Calculated properties

Calculations on substitutional B on the Si site at the Si-terminated CoSi2(111)/Ru(0001) coincidence interface (solute coverage 1 atom per 0.86 nm², 7:13 coincidence cell, 5.2° rotation, Ru strained 2% and 2%) with DFT (PBEsol) (remark: not checked against measurements; an idealized interface, with no sites tried inside the Ru) yield a solute segregation energy to the energetically preferred site from a substitutional site in bulk CoSi2 (negative if bound) of -1.07 eV. Calculations on polar orthorhombic (Pca21) HfO2 with Lu on 3.12% of the cation sites and Nb on 3.12% of the cation sites (stress-free, one quasi-random Hf30LuNbO64 cell, single domain, axis 1 the long one and 3 along the polarization as counted from fluorite) with r2SCAN+rVV10 (remark: not checked against measurements) yield a piezoelectric stress constant e33 of -1.40 C/m², a piezoelectric stress constant e31 of -1.67 C/m², a piezoelectric stress constant e32 of -1.48 C/m², a piezoelectric stress constant e15 of -0.24 C/m² and a piezoelectric stress constant e24 of 0.66 C/m². With r2SCAN on r2SCAN+rVV10 geometries, we obtain for a C atom (in a molecule with no bond to the surface; bonded to 3 H and C) of intact adsorbed BuSH on α-cristobalite SiO2(101) surface with 4.9 single silanol groups per nm² (θ = 0.61 nm⁻²) a ground-state Bader charge of C of -0.01 e, a Bader charge on C in the core-hole state, including the charge of the hole of -1.10 e and a core-hole-induced increase in the adsorbate's Bader electron count (overestimates CT) of 0.05. With ωB97M-V//ωB97X-D3(BJ), we obtain for the gas-phase dissociation ZnMe(CH2tBu) → ZnMe + CH2tBu (remark: not checked against measurements) a D_0 of 3.04 eV. With r2SCAN+rVV10 with HSE06 band edges, we obtain for the N(i) defect in hexagonal CdS (remark: a lower state may be missing) a (0/+) donor level above the valence band of 1.36 eV, a (0/+) donor level below the conduction band of 0.87 eV, a (-/0) acceptor level above the valence band of 2.03 eV and a (-/0) acceptor level below the conduction band of 0.19 eV. With LDA on r2SCAN+rVV10 geometries, we obtain for Si in place of Zr at the 180° domain wall on (100) in polar orthorhombic (Pca21) ZrO2 (with the tetragonal pattern kept and the polar layers in register, charge 0, defect at (0, 0, 0) of the non-polar parent's cell, one defect per 51 Å² of wall) (remark: not checked against measurements; the defect partly reverses its neighbours; the two domains differ here, though by symmetry they shouldn't) an absolute energy difference between the two domains of 0.494 eV. Calculations on the reaction MoOF4 → MoOF3* + F* on bare Ru(0001) surface (in-plane cell area 1.01 nm², pressure of the gas 10 Pa) with transition-state theory on optB88-vdW//r2SCAN+rVV10 (remark: r2SCAN+rVV10 missed its lab check on sticking probabilities; a higher saddle may lie on the way; the adsorbed molecule has a nearly broken bond; the product can fall back, so it assumes a further step that takes 1 s) yield a log10 of the net rate per site in s⁻¹ at 150 °C, ignoring competing reactions of 2.6, a log10 of the net rate per site in s⁻¹ at 250 °C, ignoring competing reactions of 2.2, a log10 of the net rate per site in s⁻¹ at 350 °C, ignoring competing reactions of 1.9 and a log10 of the net rate per site in s⁻¹ at 450 °C, ignoring competing reactions of 0.9. With transition-state theory on rev-vdW-DF2//r2SCAN+rVV10, we obtain for the reaction AcOH → OAc* + H* (by O-H scission, with further changes of bonds; AcOH = acetic acid) on clean (001) surface of C54-TiSi2 (in-plane cell area 1.57 nm², pressure of the gas 10 Pa) (remark: this method missed its lab check on sticking probabilities; includes a rearrangement of the surface; its electronic state is in doubt; other bonds change too; the slab has a lower form) an Arrhenius activation energy for reaction from the adsorbed state (250 °C) of 0.65 eV and a log10(k/s⁻¹) from the adsorbed state at 250 °C of 6.8. With harmonic transition-state theory on optB88-vdW//rev-vdW-DF2, we obtain for *CH3C(CH)OH → *CH3C(CH)O + *H over Cu(111) (remark: the same calculation in rev-vdW-DF2 missed its lab check on barriers) a log10 of the forward rate constant in s⁻¹ at 200 °C of 6.0, a log10 of the forward rate constant in s⁻¹ at 300 °C of 7.2, a log10 of the forward rate constant in s⁻¹ at 400 °C of 8.1 and a log₁₀(k_−1/s⁻¹), reverse step, per site with θ = 1 for each reacting adsorbate, T = 300 °C of 5.5. With PBE0-D3(BJ)//ωB97X-D3(BJ), we obtain for e + SiFCl2Br → Br + SiFCl2+ + 2e (dissociative ionization, gas phase) (remark: not checked against measurements) a 0 K thermochemical limit for the reaction of 12.21 eV. Calculations on NH3* on Rh(111) with detailed balance with unit sticking on optB88-vdW//rev-vdW-DF2 (remark: the same calculation in rev-vdW-DF2 missed its lab check on binding energies) yield a lg(k_des/s⁻¹) at T = 200 °C of 4.4, a lg(k_des/s⁻¹) at T = 300 °C of 6.2 and a lg(k_des/s⁻¹) at T = 400 °C of 7.5. With DD-r2SCAN, we obtain for the N(Ge) defect in Ge-I (lowest-energy configuration for each charge state) a one third of the trace of the isotropic elastic dipole tensor, Tr(P)/3, in the +1 charge state with the Fermi energy at the valence-band edge (positive if the defect expands the lattice) of -10.9 eV.